{"formula": "KGd(SeO4)2", "sg": "P-3m1, #164", "xc": "r2SCAN", "enthalpy of formation [eV per atom]": -1.6}
{"formula": "BaReO4", "sg": "I41/a, #88", "xc": "r2SCAN", "average spin moment per Re atom including induced moments [μ_B]": 1}
{"formula": "Ba2PoI2", "sg": "P-3m1, #164", "xc": "r²SCAN+rVV10", "valence-band separation E_v1 − E_v2 [eV]": 0.00}
{"formula": "La2Ir4SnSb3", "sg": "P-4m2, #115", "case": "193Ir Mössbauer resonance", "xc": "r2SCAN", "site-averaged isomer shift δ_IS (rel. to Ir metal) [mm/s]": -0.66}